When SnO2:Cl (P42/mnm, 1.04% of O sites, [Cl] = 5.7×10²⁰ cm⁻³) (periodic impurities in the neutral charge state, lattice vectors from r2SCAN before doping, defect point group C_2v, SOC off) is calculated with r²SCAN (remark: not checked against measurements; another form is close in energy, and other methods may prefer it), the Fermi energy E_F above the conduction-band minimum (CBM) is 0.891 eV. We ran rev-vdW-DF2 on Ir(111) with adsorbed TaF5 and no other surface species or termination layer (adsorbed without dissociation, 0.98/nm²) and found that its shortest Ta_ads–Ir_surf bond distance is 2.79 Å. When rock salt-type AlN:Mg,Ta (25% Mg, 12.5% Ta, relative to all cations) (0 GPa, Al30Mg12Ta6N48 quasirandom supercell, single configuration) is calculated with r²SCAN (remark: the same calculation in r2SCAN+rVV10 missed its lab check), the relative energy (wurtzite phase = 0) is 142.6 meV per formula unit. When an isolated neutral F–Kr atom pair (most stable electronic state found, E = 0 for the dissociated atoms) is calculated with scalar-relativistic PBE0 (remark: not checked against measurements), the pair interaction energy at an interatomic distance of 0.45 Å is 911.8 eV, the pair interaction energy at an interatomic distance of 0.5 Å is 678.3 eV, the pair interaction energy at an interatomic distance of 0.6 Å is 396.6 eV, the pair interaction energy at an interatomic distance of 0.7 Å is 235.2 eV, the pair interaction energy at an interatomic distance of 0.8 Å is 138.0 eV and the pair interaction energy at an interatomic distance of 0.9 Å is 81.39 eV. When aqueous [WO2Cl(OH)(H2O)2] (octahedral, singlet) is calculated with ωB97M-V/SMD//B3LYP-D4 with 12 explicit outer waters, the total IAO charge of the explicit outer hydration shell is 0.29 e. When the reaction O-H* + PCl3 → O-PCl2* + HCl on methylated amorphous SiO2 (a model of SiOCH), with 2.8 Si-CH3 and 1.4 OH per nm² (1.45 nm² cell, gas at 10 Pa) is calculated with transition-state theory on HSE06-D3(BJ)//r2SCAN+rVV10 (remark: r2SCAN+rVV10 missed its lab check on sticking probabilities; one patch of a glass that a learned potential made; the slab may have a lower form), the Arrhenius activation energy E_a with the adsorbed state as initial state, T = 250 °C is 1.55 eV, the log10(k/s⁻¹) from the adsorbed state at 250 °C is -3.3, the lg(k_rev/s⁻¹), T = 250 °C is -4.6 and the log10 of the reactive sticking coefficient at 250 °C is -14.2. When vacancy-mediated migration of Cu in Ti (space group P6_3/mmc, no. 194) (substituting for Ti, as a complex with a vacant Ti site) is calculated with optB86b-vdW on r2SCAN geometries (remark: the same calculation in r2SCAN missed its lab check on differences between solutes), the activation energy for diffusion including vacancy formation, thermal equilibrium vacancies is 2.93 eV and the activation energy of diffusion at a fixed vacancy concentration is 0.75 eV. We ran r2SCAN+rVV10 on HfO2:Ca (3.12 cat%) in the monoclinic P21/c phase with compensating V_O on 1.56% of sites (lattice-matched to the polar phase's (111) plane under 0% biaxial strain, own minimum-energy orientation, cation disorder from a single Hf31CaO63 SQS) (remark: the monoclinic phase is strongly distorted) and found that its Q_Bader(Ca), mean is 1.58 e, its Q_Bader(Hf), mean is 2.73 e and its Q_Bader(O), mean is -1.37 e. When an O atom (bonded to 4 In; 3.79 Å from the defect) at an O vacancy holding one H (charge +1; as H on metal; the missing O was bonded to 4 In; nearest metals In at 2.0 Å, In at 2.4 Å, In at 2.5 Å, In at 2.6 Å and In at 3.2 Å) in amorphous In-Ga oxide (In:Ga = 3:1) is calculated with r²SCAN (remark: not checked against measurements; a learned potential made the glass; without the cell's charged background, about 0.2 eV higher per unit of positive charge; with the core hole its sign may differ), the ΔE_B(O 1s, initial state) with respect to the pristine-film O average is -0.41 eV and the initial-state O 1s core-level binding energy shift relative to the same atom in the defect-free structure is 0.06 eV. When gaseous GeMe3(OAc)⁺ (doublet, cation of: (acetato)trimethylgermane) is calculated with ωB97X-D3(BJ), the length of the shortest bond between central Ge and ligand C is 1.914 Å, the max. central atom-ligand distance d(Ge-C) is 2.505 Å, the length of the shortest bond between central Ge and ligand O is 1.910 Å, the max. central atom-ligand distance d(Ge-O) is 1.981 Å, the minimum C-Ge-C angle is 91 degrees and the largest carbon–germanium–carbon bond angle is 130 degrees. When the reaction AlH3(N(CH3)3)* → AlH3* + N(CH3)3* on Al-terminated θ-CuAl2(001) precovered with 21.9 Cu per nm² (1.46 nm² cell) is calculated with harmonic transition-state theory on optB88-vdW//rev-vdW-DF2 (remark: the same calculation in rev-vdW-DF2 missed its lab check on clean surfaces' barriers; the surface itself rearranges; the layer rearranges into a lower form than its reference; an adsorbed state may be short-lived; it may split as it lands; the layer has a lower arrangement that the search missed; the barrier may be far too high, as the path may not begin at the reactant's lowest pose; counts from the reactant's rearranged layer; the top may be too high, as its layer is in a higher form than the reactant's; the layer is metastable; may be too fast, as any rise to the separated fragments isn't counted), the lg(k_fwd/s⁻¹) at 200 °C is -0.8, the lg(k_fwd/s⁻¹) at 300 °C is 1.8 and the lg(k_fwd/s⁻¹) at 400 °C is 3.7. We ran ωB97M-V/SMD//B3LYP-D4 on the intermediate in the aqueous cleavage of the Si-Si bond of SiH(GeH3)(SiH3)-SiH3 (a cluster model of SiGe) by HF2⁻ (3 further explicit waters, etchant at 1 mol/L, associative path; at this point: adduct) and found that its Wiberg bond index of the Si–Si bond to the leaving group is 0.97, its IAO net charge q(Si) of the central atom is 0.43 e, its intrinsic atomic orbital (IAO) charge of the departing silicon is 0.35 e and its WBI(Si–F, new bond) is 0.30. We ran rev-vdW-DF2 on r2SCAN+rVV10 geometries on the reaction Si-N + NH3 → Si-NH2 + H-N of one molecule with one Si-N bond in amorphous-phase Hf2Si2O5N2 (attack at Si bearing 2 O and 2 N, one 1.72 Å bond chosen as representative, leaving N attached to 3 Si with its other bonds 109° and 128° from it) (remark: not checked against measurements; a learned potential made the glass; the search is unsure in glasses with a metal) and found that its encounter complex energy relative to the infinitely separated molecule and glass is 0.37 eV. We ran transition-state theory on HSE06-D3(BJ)//r2SCAN+rVV10 on the reaction O-H* + SiH2(NHtBu)2 → O-SiH2(NHtBu)* + tBuNH2 (first ligand exchange) on hydroxylated α-Al2O3 substrate, (0001) face, bridging OH site density 15.3 nm⁻² (A = 1.37 nm² per surface cell) (remark: r2SCAN+rVV10 missed its lab check on barriers; a higher saddle may lie on the way) and found that its log10[k(100 °C)/s⁻¹], starting from the adsorbed state is 0.2, its log10[k(200 °C)/s⁻¹], starting from the adsorbed state is 2.8, its log10[k(300 °C)/s⁻¹], starting from the adsorbed state is 4.4 and its log10[k(400 °C)/s⁻¹], starting from the adsorbed state is 5.5. When a substitutional Ca impurity at the In site (CaIn) in c-In2O3 (charge 0, spin 1/2, on the In site with 6 O at a mean 2.18 Å, about C1 symmetry, nucleus: In with 6 O at 2.13 to 2.20 Å, 2.16 Å from the atom with the most spin) is calculated with HSE06 (remark: a lower, rearranged state exists; the isotropic part lacks core polarization), the A(¹¹⁵In) principal value (smallest in magnitude) is -136 MHz, the intermediate-magnitude principal value of the ¹¹⁵In hyperfine tensor is -138 MHz and the principal ¹¹⁵In hyperfine coupling constant of largest magnitude is -147 MHz. We ran r2SCAN+rVV10//rev-vdW-DF2 on Al(N(CH3)2)(CH3) adsorbed on W(110) (remark: the same calculation in rev-vdW-DF2 missed its lab check) and found that its reaction energy to form it from solid aluminum and gaseous CH4, NH3 and H2 is -0.04 eV. When adsorbed MoO2Cl2 on Mo(111) is calculated with r2SCAN+rVV10//rev-vdW-DF2 (remark: the same calculation in rev-vdW-DF2 missed its lab check on binding energies; some starts fell apart, so it may be short-lived), the G_ads (harmonic), 10 Pa, 200 °C is -5.37 eV, the G_ads (harmonic), 10 Pa, 300 °C is -5.07 eV and the G_ads (harmonic), 10 Pa, 400 °C is -4.78 eV. We ran CCSD(T)//ωB97X-D3(BJ) on the gas-phase DEA channel SnCl2(AsH3) + e⁻ → SnCl2⁻ + AsH3 (remark: not checked against measurements) and found that its thermodynamic energy threshold E_thr at 0 K is -1.28 eV. We ran B2GP-PLYP-D3(BJ)//ωB97X-D3(BJ) on gaseous ZrCl(OMe) (name: chloro(methoxo)zirconium) (remark: the singlet is spin-contaminated, so the true gap may differ much; a ground state's spin is unsure) and found that its ΔE(triplet → singlet) excluding zero-point energy is 0.10 eV. When the band of the scissor of NH2 bonded to Si (5 modes per cell) at the reacting site before the step Mo(CO)6 → Mo(CO)5* + CO on β-Si3N4(0001) with surface densities of 6.0 nm⁻² for NH2 and 6.0 nm⁻² for NH (in-plane cell area of 1.5 nm²) is calculated with rev-vdW-DF2 (remark: not checked against measurements), the IR intensity per cell from the dynamic dipole normal to the surface is 140 km/mol. We ran HSE06 (partly with r2SCAN force constants) + T-matrix and Boltzmann transport on a substitutional W impurity at the In site (WIn) in ZnInGaO4 (space group R3m, no. 160) (ordered host, defect charge +3, defect density 1E20/cm³, carrier scattering of phonons omitted, direction-averaged) (remark: the same calculation in r2SCAN missed its lab check on dopants that give free carriers; the defect's scattering is probably a little low; the change in the bonds probably reaches beyond the atoms calculated; the real, disordered material conducts heat much less well) and found that its phonon thermal conductivity at 200 K is 23.6 W/m-K, its phonon thermal conductivity at 400 K is 12.2 W/m-K and its phonon thermal conductivity at 600 K is 8.48 W/m-K. We ran optB88-vdW//rev-vdW-DF2 on CH3NH2 on the Ni/Si-terminated NiSi(010) surface (b < a < c setting) (remark: the same calculation in rev-vdW-DF2 missed its lab check) and found that its energy of adsorption (negative = exothermic) is -1.41 eV and its ΔE_f (vs. CH4(g), NH3(g), H2(g)) is -0.38 eV. When an O atom (bonded to 1 In and 2 Ga at 1.86 to 2.05 Å) in amorphous In-Ga oxide (In:Ga = 1:5) (defect-free, quenched sample 1) is calculated with LAK on r2SCAN geometries (remark: such values missed their lab check; a learned potential made the glass), the NQCC C_Q for ¹⁷O is 5.21 MHz. When N2/δ-Ni2Si(100) (Ni-terminated, axes b < a < c) is calculated with detailed balance with unit sticking on RPBE//rev-vdW-DF2 (remark: the same calculation in rev-vdW-DF2 missed its lab check on binding energies), the log₁₀ of the desorption rate coefficient in s⁻¹ at 200 °C is 9.7, the log₁₀ of the desorption rate coefficient in s⁻¹ at 300 °C is 10.6 and the log₁₀ of the desorption rate coefficient in s⁻¹ at 400 °C is 11.2. We ran rev-vdW-DF2 on the band of the Zn-O stretch of O bonded to Mo and Zn (mixed with the skeletal bend at Mo bonded to Cl and four O; one mode per cell) at the reacting site after the step O-H* + MoO2Cl2 → O-MoO2Cl* + HCl on hydroxylated wurtzite ZnO(0001), with 5.6 bridging OH per nm² (1.1 nm² cell) (remark: such values missed their lab check in r2SCAN+rVV10; the slab has an unscreened polarization field; the product may have lower forms) and found that its ν̃_harm is 413 1/cm. We ran transition-state theory on optB88-vdW//r2SCAN+rVV10 on the reaction O-H* + butanal → O-(butanal·H)* on amorphous MoO3, OH coverage 4.1 nm⁻² (native MoOx model) (lateral cell area 1.46 nm², under 10 Pa of gas) (remark: r2SCAN+rVV10 missed its lab check on sticking probabilities; an upper limit; from a constrained structure, not a true saddle; one patch of a glass that a learned potential made; the product can fall back, so it assumes a further step that takes 1 s; with estimated vibrations) and found that its log10 of the site-normalised net rate (s⁻¹) at 150 °C, parallel reactions not considered is -2.9, its log10 of the site-normalised net rate (s⁻¹) at 250 °C, parallel reactions not considered is -5.1, its log10 of the site-normalised net rate (s⁻¹) at 350 °C, parallel reactions not considered is -6.6 and its log10 of the site-normalised net rate (s⁻¹) at 450 °C, parallel reactions not considered is -7.7. We ran r2SCAN+rVV10//rev-vdW-DF2 on the reaction IrH(PF3)4(g) + 5 Al(CH3)3(g) + 13 H2(g) → IrAl(s) + 4 AlF3(g) + 15 CH4(g) + 4 PH3(g) (remark: this method missed its lab check, putting depositions too far uphill) and found that its ΔE_el for the reaction is -19.47 eV, its Gibbs reaction energy at 200 °C, all gases at 1 bar each is -20.41 eV, its Gibbs reaction energy at 300 °C, all gases at 1 bar each is -20.86 eV and its Gibbs reaction energy at 400 °C, all gases at 1 bar each is -21.23 eV. When a periodically ordered alloy containing 1 Ga_Al per 2 Al lattice sites in AlN (space group P6_3mc, no. 186) (wurtzite-type, uncharged AlGaN2 cell in space group P3m1 with full (0001) monolayers of Ga, [0001] tensile loading with all other stresses relaxed to zero) is calculated with PBEsol, the true stress in tension at 15% strain is 37.0 GPa, the true stress in tension at 16.2% strain is 36.6 GPa and the true stress in tension at 17.5% strain is 35.2 GPa. When SiH3Br(ads) → SiH2Br(ads) + H(ads) on hexagonal MoSi2(10-11) (Si termination) is calculated with r2SCAN+rVV10//rev-vdW-DF2 (remark: not checked against measurements), the reaction energy E_rxn, non-interacting separate adsorbates is -0.96 eV. When an O atom (neighbours Ga at 1.87 Å (which has 4 O), Ga at 1.90 Å (4 O), Ga at 1.92 Å (4 O); 2.81 Å from the defect) at an O vacancy (charge 0; the missing O was bonded to 3 Ga; nearest metals Ga at 1.5 Å, Ga at 1.6 Å, Ga at 2.2 Å, Ga at 3.4 Å and Ga at 3.5 Å) in Ga2O3 with an amorphous structure (convolved with a 1 eV broadening function, energies calibrated on the observed peak of ZnO) is calculated with r2SCAN with a full core hole (remark: such values missed their lab check; a learned potential made the glass), the E_onset (O K-edge, σ = 0.25 Mb) is 533.22 eV, the centroid energy of the O K-edge absorption spectrum between 528 and 548 eV is 538.75 eV, the O K-edge NEXAFS peak position (1st of 2) is 534.6 eV and the position of the 2nd of 2 oxygen K-edge absorption peaks is 538.8 eV. When the gas-phase EI fragmentation pathway SOBr + e⁻ → SBr + O⁺ + 2e⁻ is calculated with CCSD(T)//ωB97X-D3(BJ) (remark: not checked against measurements), the thermodynamic energy threshold E_thr at 0 K is 18.07 eV. We ran RPBE//r2SCAN+rVV10 on the reaction Hf(NMe2)3* → Hf(NMe2)2* + NMe2* (further dissociation; following Hf(NMe2)4 → Hf(NMe2)3* + NMe2*; the grafted Hf is bonded to one N of the surface) on bare TiN(100) (1.16 nm² cell) (remark: not checked against measurements; its electronic state is in doubt; other bonds change too) and found that its reaction energy is 1.04 eV.